Task: estimate the GGA-PBEsol result for ZnSc2Se4 (space group Fd-3m).
Answer: formation enthalpy -1.40 eV per atom

Q: What does GGA-PBEsol give for GaBAsSb (space group R3m)?
A: The formation enthalpy is 0.07 eV per atom.

Task: estimate the MACE-MPA-0 (machine-learned potential) result for K₃TaSb₂O₉ (space group Cmmm).
Answer: formation enthalpy -2.05 eV per atom

Q: What does PET-OMat-S (machine-learned potential) give for SrHfRu₂Ge₂ (space group Pmn2₁)?
A: The formation enthalpy is -0.37 eV per atom.

Q: What does SevenNet-0 (machine-learned potential) give for Fe₃Mo (space group Fm3̄m)?
A: The formation enthalpy is -0.01 eV per atom.

Task: estimate the PET-OMAD-S (machine-learned potential) result for an isolated sheet of Zn₂Sn₂Se₃Te₃ (space group Cm) (1 ML) (remark: doubtful: it includes the strain energy of another functional's geometry).
Answer: formation enthalpy -0.20 eV per atom

Q: What does r2SCAN+D3(BJ)-ATM give for Hg₃Zn₂Se₂Te₃ (space group R3m) (remark: doubtful: it includes the strain energy of another functional's geometry)?
A: The formation enthalpy is -0.33 eV per atom.

Q: What does GGA-PBEsol give for WTiO₄ (space group Imm2)?
A: The formation enthalpy is -2.35 eV per atom.